PBEsol on HSE06 geometries run on cubic Y2O3, calcium incorporated on the yttrium sublattice, charge 0, spin 1/2, on the Y site with 6 O at a mean 2.28 Å, about C1 symmetry, nucleus: Ca with 6 O at 2.29 to 2.52 Å, part of the defect, 2.52 Å from the atom with the most spin (remark: a lower, rearranged state exists) finished: quadrupole coupling constant e²qQ/h of ⁴³Ca = -3.86 MHz, net unpaired spin inside the atomic Voronoi polyhedron = -0.001 electrons
HSE06 run on monoclinic Ga2O3, complex formed by calcium incorporated on the gallium sublattice and indium incorporated on the gallium sublattice, charge +1, spin 1, on the Ga site with 6 O at a mean 2.00 Å and the Ga site with 6 O at a mean 2.00 Å, about C1 symmetry, nucleus: Ca with 6 O at 2.13 to 2.32 Å, part of the defect, 2.32 Å from the atom with the most spin finished: quadrupole coupling constant e²qQ/h of ⁴³Ca = 4.52 MHz, asymmetry parameter of the electric-field-gradient (EFG) tensor = 0.71, net unpaired spin inside the atomic Voronoi polyhedron = -0.003 electrons, s-orbital spin population in the atom's PAW sphere = -0.002 electrons, d-orbital spin population in the atom's PAW sphere = -0.003 electrons